| compound | system | functional | shortest Si–F bond length [Å] | longest Si–F bond [Å] | shortest Si–O bond length [Å] | longest Si–O bond [Å] | Si–O bond length to the adsorbate [Å] |
|---|---|---|---|---|---|---|---|
| α-quartz SiO2(0001) with 9.7 F per nm² | surface Si atom (bonded to 2 F and 2 O, and to O of the adsorbate; 1.2 Å below the adsorbate-free surface's top heavy atom) beside intact adsorbed MeOH, at a coverage of 0.70/nm² | r2SCAN+rVV10 | 1.58 | 1.60 | 1.62 | 1.67 | 2.11 |